Computed values

crystal; symmetry; case; method; lowest zone-center optical phonon frequency (negative if imaginary) [cm^-1]
Mg2C3; C2/m; +3% equibiaxial strain in (100), other strain components zero; DFT (PBEsol); 208.3
CuAgCl2; P-4m2; -; r2SCAN meta-GGA; -31.08